DFT results

Calculations on a W<sub>3</sub>Ta/amorphous ZrO<sub>2</sub> gate stack with r²SCAN (remark: a learned potential made the glass) yield a vacuum work function of the electrode cleaved from the insulator of 4.21 eV and a work of adhesion W<sub>ad</sub> for rigid separation of 3.38 J/m^2.
With r²SCAN, we obtain for a Ru<sub>3</sub>W/amorphous HfO<sub>2</sub> gate stack (remark: a learned potential made the glass) a vacuum work function of the electrode cleaved from the insulator of 4.44 eV and a work of adhesion W<sub>ad</sub> for rigid separation of 2.17 J/m^2.
With r²SCAN, we obtain for a CoZr/amorphous HfO<sub>2</sub> gate stack (remark: a learned potential made the glass) a vacuum work function of the electrode cleaved from the insulator of 3.37 eV and a work of adhesion W<sub>ad</sub> for rigid separation of 3.40 J/m^2.
Calculations on LuTa on amorphous Al2O3 with r²SCAN (remark: a learned potential made the glass) yield a vacuum work function of the electrode cleaved from the insulator of 2.98 eV and a work of adhesion W<sub>ad</sub> for rigid separation of 3.61 J/m^2.
With r²SCAN, we obtain for an AlZn/amorphous HfO<sub>2</sub> gate stack (remark: a learned potential made the glass) a vacuum work function of the electrode cleaved from the insulator of 4.12 eV and a work of adhesion W<sub>ad</sub> for rigid separation of 1.72 J/m^2.
With r²SCAN, we obtain for an AuRe/amorphous ZrO<sub>2</sub> gate stack (remark: a learned potential made the glass) a vacuum work function of the electrode cleaved from the insulator of 4.69 eV and a work of adhesion W<sub>ad</sub> for rigid separation of 0.614 J/m^2.
Calculations on a CoTi/amorphous ZrO<sub>2</sub> gate stack with r²SCAN (remark: a learned potential made the glass) yield a vacuum work function of the electrode cleaved from the insulator of 3.62 eV and a work of adhesion W<sub>ad</sub> for rigid separation of 3.80 J/m^2.
Calculations on an AlZr/amorphous HfO<sub>2</sub> gate stack with r²SCAN (remark: a learned potential made the glass) yield a vacuum work function of the electrode cleaved from the insulator of 3.67 eV and a work of adhesion W<sub>ad</sub> for rigid separation of 2.40 J/m^2.
Calculations on a CoIr/amorphous Al<sub>2</sub>O<sub>3</sub> gate stack with r²SCAN (remark: a learned potential made the glass) yield a vacuum work function of the electrode cleaved from the insulator of 4.92 eV and a work of adhesion W<sub>ad</sub> for rigid separation of 1.55 J/m^2.
Calculations on a Ba<sub>3</sub>Ti/amorphous ZrO<sub>2</sub> gate stack with r²SCAN (remark: a learned potential made the glass) yield a vacuum work function of the electrode cleaved from the insulator of 2.43 eV.
With r²SCAN, we obtain for a Mo<sub>3</sub>Al/amorphous Al<sub>2</sub>O<sub>3</sub> gate stack (remark: a learned potential made the glass) a vacuum work function of the electrode cleaved from the insulator of 4.06 eV and a work of adhesion W<sub>ad</sub> for rigid separation of 1.83 J/m^2.
With r²SCAN, we obtain for MgTi on amorphous HfO2 (remark: a learned potential made the glass) a vacuum work function of the electrode cleaved from the insulator of 3.46 eV and a work of adhesion W<sub>ad</sub> for rigid separation of 2.58 J/m^2.
With r²SCAN, we obtain for a Ta<sub>3</sub>Ru/amorphous Al<sub>2</sub>O<sub>3</sub> gate stack (remark: a learned potential made the glass) a vacuum work function of the electrode cleaved from the insulator of 3.97 eV and a work of adhesion W<sub>ad</sub> for rigid separation of 3.03 J/m^2.
Calculations on an Ir<sub>3</sub>Ba/amorphous Al<sub>2</sub>O<sub>3</sub> gate stack with r²SCAN (remark: a learned potential made the glass) yield a vacuum work function of the electrode cleaved from the insulator of 2.24 eV and a work of adhesion W<sub>ad</sub> for rigid separation of 1.36 J/m^2.
With r²SCAN, we obtain for an Ir<sub>3</sub>W/amorphous ZrO<sub>2</sub> gate stack (remark: a learned potential made the glass) a vacuum work function of the electrode cleaved from the insulator of 4.88 eV and a work of adhesion W<sub>ad</sub> for rigid separation of 2.24 J/m^2.
With r²SCAN, we obtain for a Ti<sub>3</sub>Sr/amorphous ZrO<sub>2</sub> gate stack (remark: a learned potential made the glass) a vacuum work function of the electrode cleaved from the insulator of 2.89 eV and a work of adhesion W<sub>ad</sub> for rigid separation of 3.16 J/m^2.
With r²SCAN, we obtain for Re on amorphous HfO2 (remark: a learned potential made the glass) a vacuum work function of the electrode cleaved from the insulator of 4.54 eV and a work of adhesion W<sub>ad</sub> for rigid separation of 2.77 J/m^2.
Calculations on Pd3Hf on amorphous HfO2 with r²SCAN (remark: a learned potential made the glass) yield a vacuum work function of the electrode cleaved from the insulator of 4.20 eV and a work of adhesion W<sub>ad</sub> for rigid separation of 1.96 J/m^2.
With r²SCAN, we obtain for CoNi on amorphous HfO2 (remark: a learned potential made the glass) a vacuum work function of the electrode cleaved from the insulator of 4.37 eV and a work of adhesion W<sub>ad</sub> for rigid separation of 2.00 J/m^2.
With r²SCAN, we obtain for Tl3Lu on amorphous HfO2 (remark: a learned potential made the glass) a vacuum work function of the electrode cleaved from the insulator of 3.34 eV and a work of adhesion W<sub>ad</sub> for rigid separation of 1.83 J/m^2.
Calculations on a LuW/amorphous HfO<sub>2</sub> gate stack with r²SCAN (remark: a learned potential made the glass) yield a vacuum work function of the electrode cleaved from the insulator of 3.04 eV and a work of adhesion W<sub>ad</sub> for rigid separation of 3.55 J/m^2.
With r²SCAN, we obtain for a Re<sub>3</sub>Cr/amorphous Al<sub>2</sub>O<sub>3</sub> gate stack (remark: a learned potential made the glass) a vacuum work function of the electrode cleaved from the insulator of 4.34 eV and a work of adhesion W<sub>ad</sub> for rigid separation of 2.54 J/m^2.
Calculations on a Sc<sub>3</sub>Ti/amorphous Al<sub>2</sub>O<sub>3</sub> gate stack with r²SCAN (remark: a learned potential made the glass) yield a vacuum work function of the electrode cleaved from the insulator of 3.06 eV and a work of adhesion W<sub>ad</sub> for rigid separation of 4.55 J/m^2.
With r²SCAN, we obtain for a Be<sub>3</sub>Nb/amorphous ZrO<sub>2</sub> gate stack (remark: a learned potential made the glass) a vacuum work function of the electrode cleaved from the insulator of 4.09 eV and a work of adhesion W<sub>ad</sub> for rigid separation of 3.40 J/m^2.
With r²SCAN, we obtain for a Sb<sub>3</sub>Ti/amorphous Al<sub>2</sub>O<sub>3</sub> gate stack (remark: a learned potential made the glass) a vacuum work function of the electrode cleaved from the insulator of 4.36 eV and a work of adhesion W<sub>ad</sub> for rigid separation of 0.456 J/m^2.
With r²SCAN, we obtain for a PtSr/amorphous HfO<sub>2</sub> gate stack (remark: a learned potential made the glass) a vacuum work function of the electrode cleaved from the insulator of 2.49 eV and a work of adhesion W<sub>ad</sub> for rigid separation of 2.34 J/m^2.
With r²SCAN, we obtain for a Ta<sub>3</sub>Fe/amorphous HfSiO<sub>4</sub> gate stack (remark: a learned potential made the glass) a vacuum work function of the electrode cleaved from the insulator of 3.76 eV and a work of adhesion W<sub>ad</sub> for rigid separation of 2.36 J/m^2.
Calculations on a Bi<sub>3</sub>Ta/amorphous Al<sub>2</sub>O<sub>3</sub> gate stack with r²SCAN (remark: a learned potential made the glass) yield a vacuum work function of the electrode cleaved from the insulator of 4.07 eV and a work of adhesion W<sub>ad</sub> for rigid separation of 0.284 J/m^2.
Calculations on Co3Ag on amorphous Al2O3 with r²SCAN (remark: a learned potential made the glass) yield a vacuum work function of the electrode cleaved from the insulator of 3.99 eV and a work of adhesion W<sub>ad</sub> for rigid separation of 0.710 J/m^2.
With r²SCAN, we obtain for a NbTi/amorphous HfO<sub>2</sub> gate stack (remark: a learned potential made the glass) a vacuum work function of the electrode cleaved from the insulator of 3.70 eV and a work of adhesion W<sub>ad</sub> for rigid separation of 3.88 J/m^2.
With r²SCAN, we obtain for an Au<sub>3</sub>Hf/amorphous Al<sub>2</sub>O<sub>3</sub> gate stack (remark: a learned potential made the glass) a vacuum work function of the electrode cleaved from the insulator of 4.25 eV and a work of adhesion W<sub>ad</sub> for rigid separation of 1.43 J/m^2.
With r²SCAN, we obtain for a Sr/amorphous HfSiO<sub>4</sub> gate stack (remark: a learned potential made the glass) a vacuum work function of the electrode cleaved from the insulator of 2.57 eV.